Calculated properties

Within PET-OMAD-S (machine-learned potential), AlB2-type NbB₂ (space group No. 191) (at 6 GPa) is found to have a B_0 of 260 GPa.